Simulation summary

- gallium nitride GaN, Fᵢ: DD-RSH-CAM distance from the F atom to its nearest neighbour, N (charge +1) 1.46 Å, distance from the F atom to its nearest neighbour, Ga (charge 0) 1.87 Å, distance from the F atom to its nearest neighbour, Ga (charge -1) 1.97 Å